DFT results

Q: What does GLLB-SC give for MgCdHF3 (space group Cmcm) (+1% biaxial strain in the (001) plane)?
A: The directional harmonic mean hole mass ⟨1/mh*⟩⁻¹ is 2.660 m_0.

Task: estimate the r2SCAN result for InBi (space group P63/mmc).
Answer: density of states N(E) averaged over approximately EF ± 0.2 eV 0.554 states/eV per atom and relative energy vs. the F-43m polymorph 133.1 meV atom⁻¹

Task: estimate the PBE result for a two-dimensional crystal of VO2 (on the lattice of WO2).
Answer: WF 7.60 eV

Task: estimate the PET-OMAD-S (machine-learned potential) result for rock-salt VC (space group Fm-3m).
Answer: isotropic shear modulus μ (Hill approximation) 177.5 GPa, E_Hill 440.5 GPa, elastic modulus C11 587.2 GPa, elastic modulus C12 131.8 GPa, elastic modulus C44 150.1 GPa and Poisson's ratio (Voigt–Reuss–Hill average) 0.241
In experiments on VC (Fm-3m), the shear modulus is 157 GPa (298 K), the Young's modulus is 430 GPa (cubic) and the Poisson's ratio is 0.22 (cubic).